DFT results

HSE06 gives Ir₃Ru (#194) a density of electronic states g(E) within roughly 0.4 eV on either side of the Fermi level of 0.869 states/eV per atom.

r2SCAN-L gives a 2D form of S₆Se₂Sn₃Ta (#6) (2 layers thick) (remark: doubtful) a vacuum work function of 5.31 eV.

RPA@r2SCAN predicts that BaSrMgH6 (P3m1) has a formation energy per atom of -0.53 eV atom⁻¹.

r2SCAN gives Ge-site In (site 1 of 2) in As₄BeGe₂Zn (#82) (In doping level: 10%) an a of 5.551 Å, a lattice constant c of 11.07 Å, a ⟨d⟩ from the doped site to its 4 NNs of 2.601 Å and a relative change in volume per atom of 0.981 %.

GAM gives a neutral B interstitial in Sc6ZnIn (P4/mmm) (32-atom cell) (remark: doubtful: the cell, or its vacuum, may be too small for this result) a density of electronic states g(E) within roughly 0.4 eV on either side of the Fermi level of 1.217 states/eV per atom.

HSE12 predicts that Mg2HgSe3 (Cc) has an effective mass of electrons of 0.18 m₀.

r2SCAN gives Cr₃N₄Ta₄W (#107) a speed of sound (shear waves, polycrystal) of 3.757 km s⁻¹ and a θD from elastic constants of 552.2 K.

HSE06 gives the (100) surface of Ca2CuFeO3Se (P4/nmm) (7.6 Å film) a magnetic moment per atom of 0.62 μB per atom.

HSE06 gives Si-site Ga (9-fold site) in La₅OSi₃ (#69) (1-in-12 replacement) a density of electronic states g(E) within roughly 0.4 eV on either side of the Fermi level of 0.612 states/eV per atom.

PET-MAD-S 1.6 (machine-learned potential) predicts that the (100) surface of AsCuGa₂Te₂ (#119) (film thickness 4.2 Å) has a γ_surf of 0.41 J m-2.

PBEsol predicts that the (010) surface of Ca3Zn2Ge4 (C2/m) (8.4 Å film) has a density of electronic states g(E) within roughly 0.2 eV on either side of the Fermi level of 0.364 states/eV per atom.

r2SCAN predicts that the (101̄0) surface of GePdPt (#186) (film thickness 7.1 Å) has a γ_surf of 1.72 J m-2.

r2SCAN predicts that a neutral Se vacancy (next to 1 Be and 3 Zn) in Be2CdZn2Se5 (R3m) (40-atom cell, from the pure elements) has a formation energy of 4.08 eV.

r2SCAN gives Au substituting for W in CaWO4 (I41/a) (1 in 8) a ΔE_sub of 14.18 eV.

PBEsol gives neutral In on the Te site in In₂Te (#164) (supercell size: 54 atoms, chemical potential limit: In-rich) (remark: doubtful) a formation energy of 0.48 eV.

EAM (force field) predicts that the (001) surface of Zr2Pd2Au (Cmcm) (4.9 Å film) has a γ_surf of 1.30 J m-2.

r2SCAN predicts that ordered K₂CuAs₀.₅Sb₀.₅ (#38) has a volume of 30.1 Å³ per atom.

r2SCAN gives GeRu₂SiZr (#107) a density of electronic states g(E) within roughly 0.4 eV on either side of the Fermi level of 0.404 states/eV per atom, a VRH shear modulus G of 76.76 GPa, a VRH-averaged elastic modulus E of 203.0 GPa, an E_mix (ref. ZrRu₂Si₂ and ZrRu₂Ge₂, both I4/mmm) of -6.835 meV atom⁻¹, a νH of 0.322 and a vL (polycrystal) of 5.990 km s⁻¹.

r2SCAN predicts that As₆Ga₄In₃P (#8) has a calculated max. energy gap near EF of 0.239 eV and a calculated HOMO-LUMO gap of 0.239 eV.

PBEsol gives a (010) slab of Mo₂Nb₃Ru (approximately 14 Å thick, {110} in cubic notation, with silver replacing the outermost ruthenium) a nearest-neighbor distance averaged over all atoms of 2.703 Å, a thickness between the outermost atoms of 11.39 Å and a substituent–host NN distance in the slab of 2.838 Å.

LDA gives Cu-site Pt (site 3 of 3) in ordered YCu₂Sn₀.₅Ge₁.₅ (#21) (1-in-12 replacement) (remark: doubtful: it includes the strain energy of another functional's geometry) a ΔE_sub of -1.02 eV.

PBEsol predicts that Ga-site Sn in GaIn₂Sb₃ (#12) (1-in-4 replacement) has an a of 6.054 Å, a lattice parameter b of 5.966 Å, a lattice constant c of 17.66 Å, a ⟨d⟩ from the doped site to its 8 NNs of 3.187 Å and a relative change in volume per atom of 2.962 %.

PBEsol gives the (110) surface of TaNbVW (F-43m) (4.5 Å film) a calculated electronic band gap of 0.00 eV.

r2SCAN gives Ag₂Li₁₁MgNi₄ (#8) a volume of 14.0 Å³ per atom.

HSE06 gives La-site Ba in IrLaYZn (#216) (1-in-8 replacement) (remark: doubtful: it includes the strain energy of another functional's geometry) a ΔE_sub of 1.61 eV.

HSE06 gives S-site Cl in a sheet of titanium(IV) sulfide (1-in-24 replacement) a calculated max. energy gap near EF of 0.915 eV and a calculated HOMO-LUMO gap of 0.000 eV.

rVV10 predicts that Br₆MgSc₂ (#12) has a density of electronic states g(E) within roughly 0.2 eV on either side of the Fermi level of 0.676 states/eV per atom, a VRH shear modulus G of 13.23 GPa, a VRH-averaged elastic modulus E of 33.67 GPa and a νH of 0.273.

HSE12 gives the (110) surface of SrHN (I4mm) (10.6 Å film) an ionisation energy of 3.10 eV.

r2SCAN+D3(BJ) gives ordered Mg₀.₅Zn₀.₅Se (#31) an effective mass of electrons of 0.17 m₀.

HSE06 predicts that the (001) surface of V2Ni3 (Cmcm) (6.1 Å film) has a calculated electronic band gap of 0.00 eV.

optB88-vdW gives neutral Ta on the Mo site (site 2 of 3) in Mo₃Nb₂Ta (#51) (simulation box of 24 atoms) a density of electronic states g(E) within roughly 0.4 eV on either side of the Fermi level of 0.779 states/eV per atom.

HSE06 predicts that neutral Se on the Mo site in MoSe₂Te₄W₂ (#187) (36-atom host supercell, chemical potentials taken from the elemental phases) (remark: doubtful: it includes the strain energy of another functional's geometry) has a formation energy of 4.61 eV.